DFT results

Within r²SCAN+rVV10, RaBa2Ac2Sb2Se3 (R3m) is found to have a magnetization M of 0.00 Bohr magnetons per atom. monoclinic Mn4B3C (Pm, no. 6) was studied in DFT (r2SCAN), where its magnetization M equals 1.10 Bohr magnetons per atom. tetragonal Mg5N2TeBr2 (I4/mmm, no. 139) was studied in r²SCAN+rVV10, where its magnetization M equals 0.00 Bohr magnetons per atom. monoclinic NaCaLa2Sb3 (sodium calcium lanthanum antimonide) (Cc, no. 9) was studied in r²SCAN+rVV10, where its magnetization M equals 0.00 Bohr magnetons per atom. monoclinic Cs2HgCl4 (cesium mercury chloride) (P21/m, no. 11) was studied in r²SCAN+rVV10, where its magnetization M equals 0.00 Bohr magnetons per atom. tetragonal CsCrO2 (cesium chromium oxide) (I-42d, no. 122) was studied in DFT (r2SCAN), where its magnetization M equals 0.75 Bohr magnetons per atom. Within r²SCAN+U, SrMnO2 (P21/m) is found to have a magnetization M of 0.00 Bohr magnetons per atom. orthorhombic Be2CO3F2 (Cmm2, no. 35) was studied in DFT (r2SCAN), where its magnetization M equals 0.00 Bohr magnetons per atom.